DFT results

NiGaV₆ (space group Pm-3), (1,1) superlattice; PET-OMat-S (machine-learned potential); Debye temperature (elastic) 460.2 K
BaSiGe (space group P2/m), (1,1) superlattice; DFT-PBEsol; Debye temperature (elastic) 285.8 K
Hg₃Cd₃S₄Se₂ (space group P1), (1,1) superlattice; DFT-PBEsol; Debye temperature (elastic) 176.0 K
PtAlMo₆ (space group Pm-3), (1,1) superlattice; PET-MAD-S 1.6 (machine-learned potential); Debye temperature (elastic) 464.3 K